LAK ΔSCF on r2SCAN geometries predicts that an O atom (neighbours In at 2.09 Å (which has 6 O), In at 2.21 Å (5 O), In at 2.22 Å (6 O), Zn at 2.37 Å (5 O); 2.62 Å from the defect) at an O vacancy with one H 2.2 Å away (charge -1; as H on metal; the missing O was bonded to 2 In and 1 Zn; the metals nearest to the vacant site are In at 1.6 Å, Zn at 1.7 Å, In at 2.4 Å, Ga at 3.3 Å and In at 3.5 Å) in amorphous In-Ga-Zn oxide (In:Ga:Zn = 3:1:1) (remark: not checked against measurements; a learned potential made the glass; it may ionize in a larger cell; metals trap two of the electrons, and in HSE06 such forms are almost never as stable as charge +1; without the cell's charged background, about 0.2 eV higher per unit of positive charge) has an O 1s core-level binding energy shift relative to the O average in the defect-free film of -0.66 eV.
HSE06 ΔSCF on r2SCAN geometries gives an O atom (neighbours Ga at 1.99 Å (which has 5 O), Ga at 2.04 Å (5 O), In at 2.13 Å (4 O), In at 2.20 Å (6 O); 2.48 Å from the defect) at interstitial H (charge -1; as H on metal; nearest metals Ga at 1.7 Å, In at 1.9 Å, Ga at 2.8 Å, Ga at 3.0 Å and Ga at 3.0 Å) in a-In–Ga–Zn–O with cation ratio In:Ga:Zn = 2:3:1 (remark: not checked against measurements; a learned potential made the glass; usually not the lowest form at this charge; without the cell's charged background, about 0.2 eV higher per unit of positive charge) an O 1s core-level binding energy shift relative to the O average in the defect-free film of -0.26 eV.
PBEsol ΔSCF on HSE06 geometries gives an O atom (bonded to 2 Si at 1.60 to 1.71 Å with an angle of 140°; 3.0 Å from the defect's centre; 1.8 Å into the amorphous SiO2 from the interface) at interstitial O (charge -1; spin moment 1 μB; 4.1 Å into the amorphous SiO2 from the interface) in a stack of SiO2/Si(001) stack compressed biaxially by 1.5% (remark: atoms' shifts narrowly missed their lab check; one small model of the interface; the mean of any spin-split line; includes a wider rearrangement of the stack; atoms move off their sites; a lower structure may be missing; not converged with the cell's size) an O 1s core-level shift (CLS) referenced to the same atom in the defect-free cell of -1.65 eV.
PBEsol ΔSCF on r2SCAN+rVV10 geometries predicts that a surface O atom (bonded to 2 La, and to Zr of the adsorbate; 0.1 Å below the adsorbate-free surface's top heavy atom) beside the adsorbed product of the step O-H* + O-Zr(C5H5)(NMe2)2* → (O)2Zr(C5H5)(NMe2)* + HNMe2 (earlier: ZrCp(NMe2)3 binds at O-H and loses NMe2 as HNMe2) on (0001) face of hexagonal-phase La2O3 after hydroxylation, with OH at an areal density of 10.0 nm⁻² (coverage = 0.83/nm2) (remark: its lab check passed, but had no case like this; one of several forms of this termination; the surface is metastable, as it has a lower form; the substrate's O line converged slowly; the product may have lower forms; a little less sure, as it converged slowly) has an O 1s CLS relative to the substrate component of 0.29 eV.
HSE06 ΔSCF on r2SCAN+rVV10 geometries predicts that an O atom (in a molecule with no bond to the surface; bonded to H and S; donating an H bond to O) of intact adsorbed MeSO3H on (101) surface of α-cristobalite SiO2 bearing 2.4 trimethylsiloxy and 2.4 OH groups per square nanometer (coverage = 0.61/nm2) (remark: not checked against measurements; one of several forms of this termination) has a core-level O 1s binding-energy shift (relative to O bonded to H and S in gaseous MeSO3H) of -1.81 eV.
CCSD(T) with a fixed core hole on r2SCAN+rVV10 geometries predicts that an O atom (bonded to C) of gaseous acetone (single molecule in vacuum) has an O 1s BE shift from O with 2 bonded H neighbors in H2O vapor of -1.83 eV.
LAK ΔSCF on r2SCAN geometries gives an O atom (neighbours Zn at 2.03 Å (which has 4 O), In at 2.17 Å (5 O), In at 2.18 Å (5 O), In at 2.31 Å (5 O)) in amorphous ternary oxide containing indium and zinc in a mole ratio of 2 to 1 (defect-free, melt-quenched sample 4) (remark: not checked against measurements; a learned potential made the glass) an O 1s core-level binding energy shift relative to the O average in the defect-free film of 0.57 eV.
HSE06 ΔSCF on r2SCAN geometries predicts that the lanthanum-lithium pair (La_Hf–Li_i) in baddeleyite-type hafnium oxide (charge 0, atom: O with 1 Li at 1.97 Å, 2 Hf at 2.00 to 2.09 Å, 1 La at 2.28 Å and 1 O at 2.56 Å, 2.0 Å from the defect) (remark: such values missed their lab check) has an O 1s XPS chemical shift vs. the equivalent site in the defect-free crystal of -0.04 eV and an O 1s XPS chemical shift vs. the mean of all oxygen sites in the defect-free crystal of -0.30 eV.
LAK ΔSCF on r2SCAN geometries predicts that an O atom (bonded to 1 Si at 1.66 Å and 3 Al at 1.96 to 2.05 Å; bonded to the added Si; 3.2 Å into the amorphous Al2O3 from the electrode's outer plane) at Si on Al's site (3.1 Å into the amorphous Al2O3 from the electrode's outer plane) in a stack of W(110)–amorphous Al2O3–W(110) junction with O added at an areal density of 6.2 nm⁻² (remark: atoms' shifts narrowly missed their lab check; one small model of the interface; the stack has a lower, rebuilt form; includes a wider rearrangement of the stack; the shift's zero is unsure by a few tenths of an eV) has an O 1s core-level shift relative to the mean binding energy 3 to 5.5 Å from the metal in defect-free amorphous Al2O3 of 1.08 eV.
r2SCAN ΔSCF on r2SCAN+rVV10 geometries predicts that an O atom (in CH3O; bonded to C, and to 2 Zn of the surface) of the adsorbed product of the step MeOH → OMe* + H* (MeOH dissociates at a bond to H) on clean wz-ZnO(10-10) surface (coverage = 0.75/nm2) (remark: not checked against measurements; the product may have lower forms) has an O 1s CLS (ref. O bonded to H and C in MeOH gas) of -3.08 eV, an initial-state part of the O 1s shift (relative to O bonded to H and C in gaseous MeOH) of -0.16 eV and a final-state (screening) part of the O 1s shift (relative to O bonded to H and C in gaseous MeOH) of -2.92 eV.
r2SCAN ΔSCF on HSE06 geometries predicts that an O atom (bonded to 3 Al at 1.73 to 1.87 Å; 2.4 Å from the defect's centre; 2.0 Å into the amorphous Al2O3 from the interface) at an O vacancy (charge +2; 1.0 Å into the amorphous Al2O3 from the interface) in a stack of a-Al2O3/β-Ga2O3(-201) (remark: atoms' shifts narrowly missed their lab check; one small model of the interface; the glass has partly ordered) has an O 1s core-level shift (CLS) referenced to the same atom in the defect-free cell of 1.40 eV.
r2SCAN ΔSCF on HSE06 geometries gives an O atom (bonded to 4 Hf at 2.07 to 2.78 Å; 4.7 Å from the defect's centre; 4.0 Å into the amorphous HfO2 from the interface) at an O vacancy (charge +2; 0.4 Å into the amorphous HfO2 from the interface) in a stack of amorphous HfO2 film on amorphous In3GaZn2O8 (remark: atoms' shifts narrowly missed their lab check; one small model of the interface; includes a wider rearrangement of the stack; atoms move off their sites) an O 1s core-level shift (CLS) referenced to the same atom in the defect-free cell of 0.65 eV.
r2SCAN ΔSCF predicts that an O atom (of a hydroxyl; neighbours Zn at 2.01 Å (which has 4 O), In at 2.24 Å (4 O); H at 0.980 Å; 0.98 Å from the defect) at interstitial H (charge -1; as a hydroxyl; nearest metals Zn at 2.5 Å, Zn at 2.6 Å, In at 2.7 Å, In at 2.8 Å and In at 3.1 Å) in a-In–Ga–Zn–O with cation ratio In:Ga:Zn = 1:3:6 (remark: a learned potential made the glass; metals trap two of the electrons, and in HSE06 such forms are almost never as stable as charge +1; without the cell's charged background, about 0.2 eV higher per unit of positive charge) has an O 1s core-level binding energy shift relative to the O average in the defect-free film of 0.24 eV.
r2SCAN ΔSCF gives the lanthanum-yttrium pair (La_Al–Y_Al) in sapphire (alumina) (charge 0, atom: O with 2 Al at 1.80 to 1.92 Å, 1 La at 2.15 Å and 1 Y at 2.22 Å, 2.1 Å from the defect) (remark: such values missed their lab check) an O 1s binding energy shift with respect to the pristine bulk of -0.96 eV, an initial-state contribution to the O 1s core-level shift relative to the perfect crystal of -0.63 eV and a screening contribution to the O 1s binding-energy shift with respect to the pristine crystal of -0.33 eV.
HSE06 ΔSCF predicts that an O atom (bonded to 2 Al at 1.80 to 1.81 Å and 1 In at 2.25 Å; 2.3 Å from the defect's centre; 1.1 Å into the amorphous Al2O3 from the interface) at an In dangling bond (backed by two P and one O) (charge +1; 0.6 Å into the InP from the interface) in a stack of Al2O3/In-terminated InP(001) (remark: atoms' shifts narrowly missed their lab check; one small model of the interface; the defect has rebonded away from its first site) has an O 1s core-level shift (CLS) referenced to the same atom in the defect-free cell of 0.64 eV.
r2SCAN ΔSCF on HSE06 geometries predicts that an O atom (bonded to 1 Al at 1.74 Å, 1 Zn at 1.97 Å and 1 In at 2.18 Å; 3.1 Å from the defect's centre; 2.0 Å into the amorphous InGa3Zn2O8 from the interface) at an O vacancy with added S (charge 0; 0.6 Å into the amorphous Al2O3 from the interface) in a stack of amorphous Al2O3 film on amorphous InGa3Zn2O8 (remark: atoms' shifts narrowly missed their lab check; one small model of the interface; includes a wider rearrangement of the stack) has an O 1s core-level shift (CLS) referenced to the same atom in the defect-free cell of 0.31 eV.
r2SCAN ΔSCF predicts that an O atom (of a hydroxyl; neighbours Ga at 1.92 Å (which has 5 O), Zn at 2.04 Å (5 O); H at 0.963 Å; 0.96 Å from the defect) at interstitial H (charge -1; as a hydroxyl; nearest metals Zn at 2.5 Å, Ga at 2.5 Å, Ga at 2.5 Å, Ga at 2.6 Å and Ga at 2.8 Å) in amorphous ternary oxide containing gallium and zinc in a mole ratio of 5 to 1 (remark: a learned potential made the glass; metals trap two of the electrons; includes a lasting rearrangement of the glass; without the cell's charged background, about 0.2 eV higher per unit of positive charge) has an O 1s core-level binding energy shift relative to the O average in the defect-free film of 0.82 eV.
LAK ΔSCF on r2SCAN geometries predicts that the O atom (of those within 4 Å) whose 1s level changes most at an O vacancy holding one H (charge -1; with two electrons trapped on metals) in a-In–Ga–Zn–O with cation ratio In:Ga:Zn = 1:4:1 (remark: not checked against measurements; a learned potential made the glass; without the cell's charged background, about 0.2 eV higher per unit of positive charge; some sites may ionize in a larger cell; some sites include a lasting rearrangement of the glass; most sites are probably less stable than at charge +1) has a mean O 1s core-level binding-energy shift over 26 sites (relative to the O mean in the defect-free film) of -0.35 eV, a minimum ΔE_B(O 1s) over 26 sites, referenced to the mean for O in the defect-free film of -1.24 eV, an O 1s BE shift vs. the defect-free film's O mean (highest of 26 sites) of 0.93 eV, a site-averaged oxygen 1s core-electron binding energy shift (ΔCEBE) for the 5 sites bonded to 2 gallium and 1 zinc atoms, relative to the oxygen mean in the defect-free film of -0.42 eV, an O 1s BE shift vs. the defect-free film's O mean (average of the 4 sites with 3 Ga as bonded neighbors) of 0.08 eV and a site-averaged oxygen 1s core-electron binding energy shift (ΔCEBE) for the 6 sites bonded to 1 indium and 2 gallium atoms, relative to the oxygen mean in the defect-free film of -0.47 eV.
PBEsol ΔSCF on HSE06+D3(BJ) geometries gives an O atom (bonded to 2 Hf at 1.94 to 1.99 Å with an angle of 107°; 2.5 Å from the defect's centre; 1.1 Å into the amorphous HfO2 from the interface) at an O vacancy (charge 0; 3.2 Å into the amorphous HfO2 from the interface) in a stack of amorphous HfO2 on monolayer WS2 (remark: atoms' shifts narrowly missed their lab check; one small model of the interface) an O 1s core-level shift with respect to the mean binding energy in the interior of a-HfO2 without the defect of -0.94 eV, an initial-state contribution to the O 1s core-level shift relative to the mean line position inside defect-free amorphous HfO2 of -0.54 eV and a final-state term in ΔE_B(O 1s), taking the interior mean of the defect-free amorphous HfO2 as zero of -0.40 eV.
LAK ΔSCF on r2SCAN geometries gives an O atom (of a hydroxyl; neighbours Ga at 1.81 Å (which has 4 O), Ga at 2.06 Å (4 O); H at 0.981 Å; 0.98 Å from the defect) at interstitial H (charge -1; as a hydroxyl; nearest metals Ga at 2.4 Å, Ga at 2.5 Å, Ga at 2.7 Å, Ga at 2.8 Å and In at 3.2 Å) in amorphous ternary oxide containing indium and gallium in a mole ratio of 1 to 2 (remark: a learned potential made the glass; it may ionize in a larger cell; metals trap two of the electrons, and in HSE06 such forms are almost never as stable as charge +1; without the cell's charged background, about 0.2 eV higher per unit of positive charge) an O 1s core-level binding energy shift relative to the O average in the defect-free film of 0.64 eV.
PBEsol ΔSCF on HSE06 geometries gives an O atom (bonded to 3 Al at 1.79 to 1.93 Å; 2.5 Å from the defect's centre; 4.6 Å into the amorphous Al2O3 from the interface) at an O vacancy (charge 0; 4.3 Å into the amorphous Al2O3 from the interface) in a stack of Al2O3 on Si(001) (remark: atoms' shifts narrowly missed their lab check; one small model of the interface) an O 1s core-level shift with respect to the mean binding energy in the interior of a-Al2O3 without the defect of -0.40 eV, an initial-state contribution to the O 1s core-level shift relative to the mean line position inside defect-free amorphous Al2O3 of -0.01 eV and a final-state term in ΔE_B(O 1s), taking the interior mean of the defect-free amorphous Al2O3 as zero of -0.39 eV.
r2SCAN ΔSCF on HSE06 geometries predicts that an O atom (bonded to 1 W at 1.78 Å and 1 Zn at 2.15 Å with an angle of 102°; bonded to the added W; 6.3 Å into the amorphous In3GaZn2O8 from the other interface) at W on In's site with added H (charge +3; spin moment 1 μB; 7.0 Å into the amorphous In3GaZn2O8 from the interface) in a stack of amorphous Al2O3 film on amorphous In3GaZn2O8 (remark: atoms' shifts narrowly missed their lab check; one small model of the interface; the mean of any spin-split line; includes a wider rearrangement of the stack) has an O 1s core-level shift with respect to the mean binding energy in the interior of a-In3GaZn2O8 without the defect of 1.06 eV.
r2SCAN ΔSCF predicts that an O atom (neighbours Ga at 1.87 Å (which has 4 O), Zn at 1.89 Å (3 O), In at 2.08 Å (5 O); 3.74 Å from the defect) at an O vacancy holding one H (charge -1; as H on metal; the missing O was bonded to 2 In, 1 Ga and 1 Zn; nearest metals Ga at 2.1 Å, In at 2.2 Å, Zn at 2.2 Å, In at 2.4 Å and Zn at 3.2 Å) in a-In–Ga–Zn–O with cation ratio In:Ga:Zn = 1:3:2 (remark: not checked against measurements; a learned potential made the glass; it may ionize in a larger cell; metals trap two of the electrons, and in HSE06 such forms are almost never as stable as charge +1; without the cell's charged background, about 0.2 eV higher per unit of positive charge) has an O 1s core-level binding energy shift relative to the O average in the defect-free film of -0.39 eV.
r2SCAN ΔSCF gives an O atom (neighbours Ga at 1.80 Å (which has 4 O), Zn at 1.96 Å (3 O), Ga at 2.07 Å (6 O); 2.69 Å from the defect) at an O vacancy holding two H (charge 0; as two H on metals; the missing O was bonded to 2 Ga and 1 Zn; nearest metals Ga at 1.7 Å, Zn at 2.6 Å, Ga at 2.6 Å, Ga at 3.1 Å and Ga at 3.1 Å) in amorphous In-Ga-Zn oxide (In:Ga:Zn = 1:2:1) (remark: not checked against measurements; a learned potential made the glass; includes a lasting rearrangement of the glass) an O 1s core-level binding energy shift relative to the O average in the defect-free film of -0.42 eV.